First-principles data

At the HSE06 level, a H–P defect pair (H$_\text{i}$–P$_\text{Si}$) in 4H-silicon carbide (4H polytype, charge +1, spin 1/2, on the hexagonal site of Si, about C3v symmetry, nucleus: Si with 4 C at 1.86 to 1.93 Å, 2.65 Å from the atom with the most spin, mean of 3 alike) (remark: this charge is never the stable one) shows a net spin on the atom (in its Voronoi cell) of 0.034 electrons, a net s spin on the atom (in its PAW sphere) of 0.005 electrons and a net d spin on the atom (in its PAW sphere) of 0.010 electrons.